r2SCAN ΔSCF on r2SCAN+rVV10 geometries gives a Si atom (in Cl3Si; bonded to 3 Cl, and to Ti of the surface) of reacted SiCl4 (split into Cl3Si (on Ti) and Cl (on Ti)) on clean TiN(100) surface (adsorbed at a surface density of 0.86 × 10¹⁴ per cm²) (remark: not checked against measurements; other products may be lower) a core-level Si 2p3/2 binding-energy shift (relative to Si bonded to 4 Cl in gaseous SiCl4, after adding the adsorbate-free surface's work function) of -5.55 eV, an initial-state part of the Si 2p3/2 shift (relative to Si bonded to 4 Cl in gaseous SiCl4, after adding the adsorbate-free surface's work function) of -3.08 eV and a final-state (screening) part of the Si 2p3/2 shift (relative to Si bonded to 4 Cl in gaseous SiCl4, after adding the adsorbate-free surface's work function) of -2.47 eV.

r2SCAN ΔSCF on r2SCAN+rVV10 geometries predicts that a Si atom (in H6NSi3; bonded to 2 H and N, and to 2 Mo of the surface; one of 3 alike) of reacted trisilylamine (split into H7NSi3 (on Mo) and 2 × H (on Mo)) on bare Mo(110) surface (adsorbed at a surface density of 0.89 × 10¹⁴ per cm²) (remark: not checked against measurements; other products may be lower) has a core-level Si 2p3/2 binding-energy shift (relative to Si bonded to 3 H and N in gaseous SiH3(NSi2H6), after adding the adsorbate-free surface's work function) of -2.45 eV, an initial-state part of the Si 2p3/2 shift (relative to Si bonded to 3 H and N in gaseous SiH3(NSi2H6), after adding the adsorbate-free surface's work function) of 0.79 eV and a final-state (screening) part of the Si 2p3/2 shift (relative to Si bonded to 3 H and N in gaseous SiH3(NSi2H6), after adding the adsorbate-free surface's work function) of -3.24 eV.

PBEsol ΔSCF on r2SCAN+rVV10 geometries predicts that a Si atom (bonded to N and 3 C; one of 2 alike) of intact adsorbed SiMe3(NHSiMe3) on bare C54-TiSi2(001) (coverage 0.64 per nm²) (remark: not checked against measurements; the thin slab distorts; the surface is metastable, as it has a lower form; a bond of the surface opens; the hole is probably overscreened in this small cell) has a core-level Si 2p3/2 binding-energy shift (relative to Si bonded to N and 3 C in gaseous SiMe3(NHSiMe3), after adding the adsorbate-free surface's work function) of -0.45 eV.

PBEsol ΔSCF on r2SCAN+rVV10 geometries predicts that a Si atom (bonded to 2 N and 2 C) of intact adsorbed SiMe2(NMe2)2 on bare Ir(111) (coverage 0.98 per nm²) (remark: not checked against measurements; the hole is probably overscreened in this small cell) has a core-level Si 2p3/2 binding-energy shift (relative to Si bonded to 2 N and 2 C in gaseous SiMe2(NMe2)2, after adding the adsorbate-free surface's work function) of 1.41 eV.

PBEsol ΔSCF on r2SCAN+rVV10 geometries predicts that a Si atom (in C4H13N2Si; bonded to H and 2 N, and to O of the surface) of reacted SiH(NMe2)3 (split into C4H13N2Si (on O) and C2H6N (on Si)) on dehydrated amorphous SiO₂ with strained, exposed Si sites and 1.4 free OH/nm² (adsorbed at a surface density of 0.69 × 10¹⁴ per cm²) (remark: not checked against measurements; one small patch, and a learned potential made the glass; the surface is metastable, as it has a lower form; other products may be lower) has a core-level Si 2p3/2 binding-energy shift (relative to Si bonded to H and 3 N in gaseous SiH(NMe2)3) of 0.91 eV.

HSE06 ΔSCF on r2SCAN+rVV10 geometries predicts that a Si atom (in Cl2HSi; bonded to H and 2 Cl, and to F of the surface) of reacted SiHCl3 (split into Cl2FHSi (with F from the slab, with no bond to the surface) and Cl (on Si)) on Si(100)-(2×1), with one F on each dimer atom (coverage 0.85 per nm²) (remark: not checked against measurements; other products may be lower) has a core-level Si 2p3/2 binding-energy shift (relative to Si bonded to H and 3 Cl in gaseous SiHCl3) of -0.51 eV.

PBEsol ΔSCF on r2SCAN+rVV10 geometries predicts that a Si atom (in SiH3; bonded to 3 H, and to 2 Ni of the surface) of reacted SiH3Cl (split into SiH3 (on Ni) and Cl (on Al and Ni)) on clean NiAl(110) surface (adsorbed at a surface density of 1.08 × 10¹⁴ per cm²) (remark: not checked against measurements; other products may be lower) has a core-level Si 2p3/2 binding-energy shift (relative to Si bonded to 3 H and Cl in gaseous SiH3Cl, after adding the adsorbate-free surface's work function) of -3.45 eV.

r2SCAN ΔSCF on r2SCAN+rVV10 geometries gives a Si atom (in SiH2; bonded to 2 H, and to 2 N of the surface) of the adsorbed product of the step N-H* + N-SiH3* → (N)2SiH2* + H2 (earlier: SiH3(NiPr2) binds at N-H and loses NiPr2 as HNiPr2) on β-Si₃N₄(0001) slab terminated by 6.0 NH₂ and 6.0 NH per square nanometer of surface (adsorbed at a surface density of 0.67 × 10¹⁴ per cm²) (remark: not checked against measurements; the product may have lower forms) a core-level Si 2p3/2 binding-energy shift (relative to Si bonded to 3 H and N in gaseous SiH3(NiPr2)) of -1.72 eV, an initial-state part of the Si 2p3/2 shift (relative to Si bonded to 3 H and N in gaseous SiH3(NiPr2)) of -0.46 eV and a final-state (screening) part of the Si 2p3/2 shift (relative to Si bonded to 3 H and N in gaseous SiH3(NiPr2)) of -1.26 eV.

RPBE ΔSCF on r2SCAN+rVV10 geometries gives a Si atom (bonded to 3 Cl and Si, and to O and Ru of the surface) of intact adsorbed Si2Cl6 on O(2×2)/Ru(0001) surface with hcp-site O at 1/4 ML coverage (adsorbed at a surface density of 0.99 × 10¹⁴ per cm²) (remark: not checked against measurements; at best metastable, as a reacted form is lower) a core-level Si 2p3/2 binding-energy shift (relative to Si bonded to 3 Cl and Si in gaseous Si2Cl6, after adding the adsorbate-free surface's work function) of -2.60 eV.

HSE06 ΔSCF on r2SCAN+rVV10 geometries predicts that a Si atom (in C3H7Cl2Si; bonded to C and 2 Cl, and to O of the surface) of reacted Si(nPr)Cl3 (split into C3H7Cl2Si (on O) and Cl (with no bond to the surface)) on a-Al₂O₃ (7.2 OH/nm²) (adsorbed at a surface density of 0.90 × 10¹⁴ per cm²) (remark: not checked against measurements; one small patch, and a learned potential made the glass; the surface is metastable, as it has a lower form; other products may be lower) has a core-level Si 2p3/2 binding-energy shift (relative to Si bonded to C and 3 Cl in gaseous Si(nPr)Cl3) of -0.87 eV.

r2SCAN ΔSCF on r2SCAN+rVV10 geometries gives a Si atom (in ClH2Si; bonded to 2 H and Cl, and to Ta of the surface) of reacted SiH2Cl2 (split into ClH2Si (on Ta) and Cl (on Ta)) on bare, distorted (100) surface of cubic TaN (adsorbed at a surface density of 0.65 × 10¹⁴ per cm²) (remark: not checked against measurements; the thin slab distorts; the surface is metastable, as it has a lower form; the slab is probably too thin, so it may be 0.4 eV off; other products may be lower) a core-level Si 2p3/2 binding-energy shift (relative to Si bonded to 2 H and 2 Cl in gaseous SiH2Cl2, after adding the adsorbate-free surface's work function) of -5.04 eV, an initial-state part of the Si 2p3/2 shift (relative to Si bonded to 2 H and 2 Cl in gaseous SiH2Cl2, after adding the adsorbate-free surface's work function) of -2.16 eV and a final-state (screening) part of the Si 2p3/2 shift (relative to Si bonded to 2 H and 2 Cl in gaseous SiH2Cl2, after adding the adsorbate-free surface's work function) of -2.88 eV.

HSE06 ΔSCF on r2SCAN+rVV10 geometries predicts that a Si atom (in C3H9Si; bonded to 3 C, and to O of the surface) of reacted SiMe3Cl (split into C3H9Si (on O) and Cl (on Ti)) on clean (101) face of TiO₂ in the anatase structure (adsorbed at a surface density of 0.86 × 10¹⁴ per cm²) (remark: not checked against measurements; other products may be lower) has a core-level Si 2p3/2 binding-energy shift (relative to Si bonded to 3 C and Cl in gaseous SiMe3Cl) of -0.60 eV.

RPBE ΔSCF on r2SCAN+rVV10 geometries predicts that a Si atom (bonded to 4 H, and to 2 Cu of the surface) of intact adsorbed SiH4 on bare Cu(111) surface (adsorbed at a surface density of 1.14 × 10¹⁴ per cm²) (remark: not checked against measurements) has a core-level Si 2p3/2 binding-energy shift (relative to Si bonded to 4 H in gaseous SiH4, after adding the adsorbate-free surface's work function) of -2.36 eV.

PBEsol ΔSCF on r2SCAN+rVV10 geometries gives a Si atom (in Cl5Si2; bonded to 3 Cl and Si) of the adsorbed product of the step O-H* + Si2Cl6 → O-Si(SiCl3)Cl2* + HCl (SiCl3 = trichlorosilyl) on a-InGaZnO₄ (6.9 OH/nm²) (adsorbed at a surface density of 0.86 × 10¹⁴ per cm²) (remark: not checked against measurements; one small patch, and a learned potential made the glass; the surface is metastable, as it has a lower form; the product may have lower forms) a core-level Si 2p3/2 binding-energy shift (relative to Si bonded to 3 Cl and Si in gaseous Si2Cl6) of -1.35 eV.

RPBE ΔSCF on r2SCAN+rVV10 geometries predicts that a Si atom (in SiH3; bonded to 3 H, and to Co and Si of the surface) of reacted Si2H6 (split into SiH3 (on Co) and SiH3 (on Co and Si)) on bare CoSi2(111), ending in a Si-Co-Si trilayer (coverage 0.91 per nm²) (remark: not checked against measurements; other products may be lower) has a core-level Si 2p3/2 binding-energy shift (relative to Si bonded to 3 H and Si in gaseous Si2H6, after adding the adsorbate-free surface's work function) of -1.58 eV.

HSE06 ΔSCF on r2SCAN+rVV10 geometries predicts that a Si atom (in C6H15O3Si; bonded to 3 O, and to 2 O of the surface) of the adsorbed product of the step O-H* + Si(OEt)4 → O-Si(OEt)3* + EtOH on HfO₂(1̄11) (monoclinic, hydroxylated, 2.3 terminal OH nm⁻² + 2.3 bridging OH nm⁻²) (adsorbed at a surface density of 0.76 × 10¹⁴ per cm²) (remark: not checked against measurements; the product may have lower forms) has a core-level Si 2p3/2 binding-energy shift (relative to Si bonded to 4 O in gaseous Si(OEt)4) of -0.35 eV.

r2SCAN ΔSCF on r2SCAN+rVV10 geometries gives a Si atom (bonded to 4 Cl, and to Si of the surface) of intact adsorbed SiCl4 on pristine NiSi(010) in the Pnma setting with b as the smallest lattice parameter (adsorbed at a surface density of 0.89 × 10¹⁴ per cm²) (remark: not checked against measurements; the thin slab distorts; the surface is metastable, as it has a lower form; at best metastable, as a reacted form is lower) a core-level Si 2p3/2 binding-energy shift (relative to Si bonded to 4 Cl in gaseous SiCl4, after adding the adsorbate-free surface's work function) of -3.52 eV, an initial-state part of the Si 2p3/2 shift (relative to Si bonded to 4 Cl in gaseous SiCl4, after adding the adsorbate-free surface's work function) of -0.55 eV and a final-state (screening) part of the Si 2p3/2 shift (relative to Si bonded to 4 Cl in gaseous SiCl4, after adding the adsorbate-free surface's work function) of -2.97 eV.

RPBE ΔSCF on r2SCAN+rVV10 geometries predicts that a Si atom (bonded to 2 Cl, and to 2 Ru of the surface) of intact adsorbed SiCl2 on bare RuAl(110) (coverage 1.00 per nm²) (remark: not checked against measurements; at best metastable, as a reacted form is lower) has a core-level Si 2p3/2 binding-energy shift (relative to Si bonded to 2 Cl in gaseous SiCl2, after adding the adsorbate-free surface's work function) of -4.42 eV.

RPBE ΔSCF on r2SCAN+rVV10 geometries gives a Si atom (in ClSi; bonded to Cl, and to 3 Rh of the surface) of reacted SiCl2 (split into ClSi (on Rh) and Cl (on Rh)) on bare Rh(111) surface (adsorbed at a surface density of 1.01 × 10¹⁴ per cm²) (remark: not checked against measurements; other products may be lower) a core-level Si 2p3/2 binding-energy shift (relative to Si bonded to 2 Cl in gaseous SiCl2, after adding the adsorbate-free surface's work function) of -4.47 eV.

RPBE ΔSCF on r2SCAN+rVV10 geometries predicts that a Si atom (bonded to 3 C and Cl) of intact adsorbed SiMe3Cl on bare W(110) surface (adsorbed at a surface density of 0.88 × 10¹⁴ per cm²) (remark: not checked against measurements; at best metastable, as a reacted form is lower; a charge-transfer final state, so the main line may lie higher) has a core-level Si 2p3/2 binding-energy shift (relative to Si bonded to 3 C and Cl in gaseous SiMe3Cl, after adding the adsorbate-free surface's work function) of -0.79 eV.

HSE06 ΔSCF on r2SCAN+rVV10 geometries predicts that a Si atom (in ClH2Si; bonded to 2 H and Cl, and to N of the surface) of reacted SiH2Cl2 (split into ClH2Si (on Ga and N) and Cl (on Ga)) on bare GaN(10-10) (coverage 1.01 per nm²) (remark: not checked against measurements; other products may be lower) has a core-level Si 2p3/2 binding-energy shift (relative to Si bonded to 2 H and 2 Cl in gaseous SiH2Cl2) of -2.05 eV.